Q: What does DFT (PBEsol) give for Ir4 N5 P3 in P1 (remark: doubtful: two programs disagree under PBEsol)?
A: The energy of mixing ΔE_mix (reference states: IrN2 and IrP2, both in space group P21/c) is 93.31 meV atom⁻¹.

Q: What does N12 give for Ir4P5N3 in P1?
A: The energy of mixing ΔE_mix (reference states: IrN2 and IrP2, both in space group P21/c) is 98.62 meV atom⁻¹.